Simulation summary

Q: What does DFT (PBE) give for Zn substituting for Ga (site 2 of 2) in InGa2Al3N6 (Cm) (1 in 6) (remark: doubtful: the moment doesn't fit the electron count, so bands are partly filled on this k-mesh)?
A: The net spin magnetic moment per cell is 0.689 μ_B and the maximum spin magnetic moment on a single atom is 0.119 μ_B.

Task: estimate the DFT-LDA result for a two-dimensional crystal of Sb2SeTe2 (remark: doubtful).
Answer: E_vac − E_CBM 4.58 eV

Task: estimate the r2SCAN+rVV10 result for a two-dimensional crystal of monoclinic PtSe4Sn (#12) (2 layers).
Answer: IP 5.71 eV

Task: estimate the DFT (PBE) result for NaLiCu2TiSe4 (P-42m).
Answer: ρ_calc 3.981 g/cm^3, average nearest-neighbour interatomic distance 2.495 Å, length of lattice vector a 5.827 Å, lattice parameter c 6.397 Å, average distance from Cu to its 4 nearest neighbors 2.488 Å and average distance from Li to its 4 nearest neighbors 2.663 Å

Task: estimate the r2SCAN+D3(BJ) result for an orthorhombic Cl3KNa2(010) slab (#71) (14.8 Å film).
Answer: IP 6.71 eV

Q: What does AM05 give for orthorhombic ClCsI5RbSn (#44) (remark: doubtful)?
A: The hole effective mass (harmonic mean over directions) is 0.930 m0.

Q: What does PBE+D3(BJ) give for a two-dimensional crystal of monoclinic Ga2Sb4Se6Te3 (#8) (1 layer)?
A: The electron effective mass m* is 0.42 m0.

Q: What does DFT (PBEsol) give for an α-quartz germanium oxide(0001) slab (7.6 Å film)?
A: The surface energy σ is 0.86 J m⁻².